With r2SCAN on HSE06 geometries, we obtain for Au on Al's site in wurtzite AlN in P63mc (charge +1, spin 3/2, about C3v symmetry, nucleus: Al with 4 N at 1.88 to 1.89 Å, 3.14 Å from the atom with the most spin, mean of 3 alike) a ²⁷Al C_Q of 3.41 MHz and a N↑ − N↓ in the atom's Voronoi cell of 0.004 electrons.

Calculations on the hafnium-zirconium pair (Hf_Al–Zr_Al) in α-Al2O3 (charge -1, spin 1/2, about C1 symmetry, nucleus: Al with 6 O at 1.74 to 2.06 Å, 3.33 Å from the atom with the most spin, mean of 2 alike) with PBEsol on HSE06 geometries yield a ²⁷Al C_Q of -9.71 MHz and a N↑ − N↓ in the atom's Voronoi cell of 0.003 electrons.